We ran r2SCAN on PBEsol geometries on Au randomly substituted for Al in Al2Au [Fm-3m] (concentration 9% on the aluminum sublattice, 5.8 per 100 sites overall) and found that its g(E_F), electronic density of states per atom at the Fermi level is 0.31 states/(eV atom). We ran PBE0-D3(BJ)//ωB97X-D3(BJ) on the gas-phase dissociative electron attachment e⁻ + GaCl(PH3) → Ga(PH3) + Cl⁻ (remark: not checked against measurements) and found that its thermodynamic threshold energy at 0 K is 1.06 eV. When Ti on Ge's site in rutile GeO2 [P42/mnm] (with the pure elements as reservoirs) is calculated with DFT-HSE06 (remark: a hybrid suits this metal reservoir poorly; not checked against measurements), the formation energy with the Fermi level at midgap is -4.17 eV, the thermodynamically stable charge state at E_F = E_VBM + E_g/2 is 0.00 e, the E_f(q = 0, E_F = E_VBM) is -4.17 eV and the E_f(q = -1, E_F = E_VBM) is -0.59 eV. When Mo(321) with adsorbed SiH2N(CH3)2 is calculated with rev-vdW-DF2, the Bader net charge Q_ads is -0.60 e, the ΔΦ_ads at an area of 1.11 nm² per adsorbate is -0.52 eV and the highest harmonic wavenumber of the adsorbate is 3010 cm-1. We ran DFT-r2SCAN on Cu2CaSi2 [I4/mmm] (remark: not checked against measurements) and found that its contribution of open sheets to the total Fermi surface area is 90 % and its closed hole pockets, proportion of FS area is 9 %. When the AlBr + O⁺ + 2e⁻ channel in the electron ionization of gas-phase AlOBr is calculated with ωB97M-V//ωB97X-D3(BJ) (remark: not checked against measurements), the thermodynamic threshold energy at 0 K is 17.99 eV. We ran LDA on r2SCAN+rVV10 geometries on the 4-cation-layer unsupported (101) slab of anatase TiO2 (space group I41/amd) (2×1 slab model with a 39 Å² cross section, 2 HCl added to each of its two faces) (remark: not checked against measurements; these methods wrongly put other TiO2 phases below rutile) and found that its relative energy (bulk P42/mnm rutile plus free HCl at 0 K taken as zero) is -144.1 meV per cation and its bulk energy difference ΔE (parent crystal minus P42/mnm rutile) is -35.8 meV per cation. We ran DFT (LDA) on O-deficient monoclinic Hf0.5Zr0.5O2 (P21/c) with 4.69% of O sites vacant and uncompensated (unstressed, disorder represented by a single Hf16Zr16O61 quasirandom cell) (remark: not checked against measurements) and found that its mean static dielectric constant at fixed strain is 19.3, its mean high-frequency relative permittivity is 6.07, its smallest eigenvalue of the static ε_r tensor at zero strain change is 15.8, its intermediate principal static dielectric constant at constant strain is 19.7 and its highest principal static relative permittivity at constant strain is 22.4. When the Cl-vacancy pair (Cl_C–V_Si) in 4H-SiC (4H polytype, charge +2, spin 3/2, on the hexagonal site of Si and the quasi-cubic site of C, about Cs symmetry, nucleus: C with 4 Si at 1.88 to 1.89 Å, 2.9 Å from the atom with the most spin, mean of 3 alike) is calculated with DFT-HSE06 (remark: a state with opposed spins is lower; the ground state is unsure), the A_iso(¹³C) is 5.91 MHz, the anisotropic ¹³C HFC A_aniso (A∥ = A_iso + 2A_aniso) is 1.56 MHz, the spin-up minus spin-down electron count in the atom's Voronoi cell is 0.042 electrons, the spin-up minus spin-down s occupation in the atom's PAW sphere is 0.003 electrons and the atomic p spin population ρ_p (PAW sphere) is 0.024 electrons. We ran r2SCAN + transition-state theory on H_i defect in amorphous In-Ga-Zn oxide, cation ratio In:Ga:Zn = 3:1:2 (independent structural model 4 with 168 atoms) (remark: a learned potential made the glass; not checked against measurements) and found that its D_H/D_D at 100 °C is 1.8, its D_H/D_D at 200 °C is 1.9, its D_H/D_D at 300 °C is 1.8 and its D_H/D_D at 400 °C is 1.7. When an In atom (neighbours O at 2.05, 2.12, 2.17 and 2.20 Å; nearest metal Zn at 2.93 Å; 2.05 Å from the defect) at an O vacancy (charge +1; the missing O was bonded to 1 In and 2 Zn; nearest metals Zn at 1.9 Å, Zn at 1.9 Å, In at 2.1 Å, Zn at 3.3 Å and Zn at 3.4 Å) in amorphous In-Zn oxide (In:Zn = 1:2) is calculated with HSE06 on r2SCAN geometries (remark: not checked against measurements; a learned potential made the glass; this method's Ga and In couplings were 30 to 70% too small in two measured radicals; the isotropic part lacks core polarization; this form is never the stable one in HSE06), the isotropic part of the ¹¹⁵In hyperfine tensor is 734 MHz, the principal ¹¹⁵In hyperfine coupling constant of least magnitude is 694 MHz, the principal hyperfine parameter A_ii of ¹¹⁵In (second largest in magnitude) is 700 MHz and the ¹¹⁵In HFCC (largest-magnitude principal component) is 806 MHz. When (cyclopentadienyl)tris(dimethylamido)hafnium adsorbed on a full inhibitor layer of pivalic acid (bound by tBuCOOH + OH* → C5H9O2* + H2O; 2.8 per nm²) on OH-terminated amorphous SiO2 (4.1 OH nm⁻²) (1.45 nm² surface unit cell, gas-phase pressure of 10 Pa) is calculated with transition-state theory on optB88-vdW//r2SCAN+rVV10 (remark: not checked against measurements; one patch of a glass that a learned potential made; the slab has a lower form; with estimated vibrations), the log10(θ) at adsorption-desorption equilibrium for the intact molecule, 250 °C, reactions ignored is -3.8. We ran DFT-HSE06 on O on As's site in free-standing monolayer arsenene (buckled honeycomb) (remark: such sites, shapes and spins missed their lab check) and found that its total spin moment, charge state +1 is 0.0 μB, its minimum O–As distance for defect charge +1 is 2.02 Å, its q_Bader(O), charge state +1 is -1.14 e, its total spin moment, charge state 0 is 1 μB, its minimum O–As distance for defect charge 0 is 1.84 Å and its q_Bader(O), charge state 0 is -1.19 e. When an isolated pair of neutral Ne and Rb atoms (lowest electronic state found, relative to the separate atoms) is calculated with scalar-relativistic MP2 (remark: not checked against measurements), the energy relative to the separated atoms at R = 1.8 Å is 3.851 eV, the energy relative to the separated atoms at R = 2 Å is 1.794 eV, the energy relative to the separated atoms at R = 2.2 Å is 0.843 eV, the energy relative to the separated atoms at R = 2.4 Å is 0.413 eV, the energy relative to the separated atoms at R = 2.6 Å is 0.219 eV and the energy relative to the separated atoms at R = 2.8 Å is 0.131 eV. When Sn(NMe2)4 adsorbed on bare Si0.5Ge0.5(100), with buckled dimers (p(2×2)) (coverage 0.82 per nm², intact) is calculated with HSE06-D3//r2SCAN+rVV10 (remark: the same calculation in r2SCAN+rVV10 missed its lab check; one random arrangement of the alloy; at best metastable, as a reacted form is lower in r2SCAN+rVV10), the binding energy to the surface (negative if bound) is -2.01 eV. We ran ωB97M-V//PBE0-D3(BJ) on the gas-phase reaction SeCl → Se + Cl and found that its bond dissociation enthalpy at 298 K is 264.6 kJ/mol, its reaction Gibbs energy, Δ_rG, at T = 298 K and p = 1 bar is 236 kJ/mol, its reaction Gibbs energy, Δ_rG, at T = 500 K and p = 1 bar is 216 kJ/mol and its reaction Gibbs energy, Δ_rG, at T = 700 K and p = 1 bar is 196 kJ/mol.